We ran DFT-HSE06 on trigonal HgZn5S5Se in P3m1 (uniaxial [0001] strain of -0.8%) and found that its calculated band-gap energy is 2.11 eV.
When In2Ga3Al3As8 in P3m1 (P3m1 order with 0% unlike pairs) is calculated with DFT-r2SCAN, the calculated direct band gap is 0.669 eV.